DFT results

Task: estimate the HSE06+D3 result for triclinic C<sub>14</sub>H<sub>8</sub>Fe<sub>2</sub>N<sub>6</sub>O<sub>4</sub>S<sub>4</sub> in P-1, No. 2.
Answer: max. atomic spin moment m<sub>s</sub> 3.229 Bohr magnetons

Task: estimate the r²SCAN+rVV10 result for monoclinic BiCrCl<sub>6</sub> in C2, No. 5 (spins 120° spiral).
Answer: max. atomic spin moment m<sub>s</sub> 2.686 Bohr magnetons and E − E(FM start) -1.596 meV per Cr atom